DFT-r2SCAN predicts that Mn4LuCaSi4 in P4/mmm, no. 123 has a net magnetic moment μ of 0.00 μ_B/atom.

DFT-r2SCAN predicts that AlLi3O3 in P-31m, no. 162 has a net magnetic moment μ of 0.00 μ_B/atom.

r2SCAN+rVV10 gives Li2LuScTe4 in P-3m1 a net magnetic moment μ of 0.00 μ_B/atom.

r2SCANh predicts that Rb2RhInH6 in Fm-3m has a net magnetic moment μ of 0.00 μ_B/atom.

DFT-r2SCAN gives HgPtGd in P-62m, no. 189 a net magnetic moment μ of 2.48 μ_B/atom.

HSEsol predicts that Cs2GeBr4 in I4/mmm, no. 139 has a net magnetic moment μ of 0.00 μ_B/atom.

DFT-r2SCAN predicts that sodium metatantalate (NaTaO3) in R-3c, no. 167 has a net magnetic moment μ of 0.00 μ_B/atom.

DFT-r2SCAN gives ReNiY2O6 in P21/c, no. 14 a net magnetic moment μ of 0.10 μ_B/atom.

DFT-PBEsol gives NdCuGa3 in I4mm (remark: 4f moments left out) a net magnetic moment μ of 0.00 μ_B/atom.

DFT-r2SCAN gives Ru4CaRbSiAs3 in I4/mmm, no. 139 a net magnetic moment μ of 0.00 μ_B/atom.

r2SCAN+rVV10 gives CsTiF4 in Pmma a net magnetic moment μ of 0.00 μ_B/atom.

DFT-PBE gives Tm2NiGe3 in Fmmm (remark: 4f moments left out) a net magnetic moment μ of 0.00 μ_B/atom.

DFT-r2SCAN predicts that Ti2LaLiO6 in Pmmm, no. 47 has a net magnetic moment μ of 0.00 μ_B/atom.

DFT-r2SCAN gives Mn2LiGe in F-43m, no. 216 a net magnetic moment μ of 0.25 μ_B/atom.

r2SCAN+rVV10 gives tungsten(IV) chloride (WCl4) in C2/m, no. 12 a net magnetic moment μ of 0.00 μ_B/atom.

DFT-r2SCAN predicts that Mn2Ba8O9 in P-3m1, no. 164 has a net magnetic moment μ of 0.00 μ_B/atom.

DFT-r2SCAN gives TlCu2GaSe4 in I-42m a net magnetic moment μ of 0.00 μ_B/atom.

DFT-r2SCAN gives Na3Nb5O10 in C2 a net magnetic moment μ of 0.00 μ_B/atom.

DFT-r2SCAN predicts that enargite-type Cu3SbS4 has a net magnetic moment μ of 0.00 μ_B/atom.

DFT-r2SCAN gives Sn2InLa2 in Immm, no. 71 a net magnetic moment μ of 0.00 μ_B/atom.

DFT-r2SCAN gives Ga4CsAs3Se2 in P-4m2, no. 115 a net magnetic moment μ of 0.00 μ_B/atom.

r2SCAN+rVV10 gives Be4OF6 in R3, no. 146 a net magnetic moment μ of 0.00 μ_B/atom.

DFT-r2SCAN predicts that CuPb3O3Br2 in C2/m, no. 12 has a net magnetic moment μ of 0.00 μ_B/atom.

r2SCAN+D4 predicts that HP2OF5 in P21/m, no. 11 has a net magnetic moment μ of 0.00 μ_B/atom.

DFT-r2SCAN gives Na3TlP2O8 in C2/m, no. 12 a net magnetic moment μ of 0.00 μ_B/atom.

DFT-r2SCAN predicts that V2K2Br5F in P21, no. 4 has a net magnetic moment μ of 0.00 μ_B/atom.

r2SCAN+U predicts that FeMo2O6 in P-421m has a net magnetic moment μ of 0.00 μ_B/atom.

r2SCAN+U predicts that LiNbO3-type ScFeO3 has a net magnetic moment μ of 0.00 μ_B/atom.

DFT-PBE gives Rh2Os9W4Ta5 in I4/m, no. 87 a net magnetic moment μ of 0.00 μ_B/atom.

r2SCAN+rVV10 gives Ag2Tl2TeS in Pmn21, no. 31 a net magnetic moment μ of 0.00 μ_B/atom.

DFT-r2SCAN gives lanthanum dialuminide (LaAl2) in P6/mmm, no. 191 a net magnetic moment μ of 0.00 μ_B/atom.

DFT-r2SCAN gives Li6NI2Cl in Fm-3m a net magnetic moment μ of 0.00 μ_B/atom.